Calculated properties

We ran WC on cubic AlP (remark: doubtful: it includes the strain energy of another functional's geometry) and found that its energy difference ΔE with respect to the wurtzite phase is -4.68 meV/atom.